Calculations on Hf2Au3Cu (P4mm) with DFT-PBEsol yield a volume of 17 Å3/atom.

With PET-OMat-S (machine-learned potential), we obtain for NdTlSe2 (R-3m) (remark: not the ground state) a volume of 31 Å3/atom.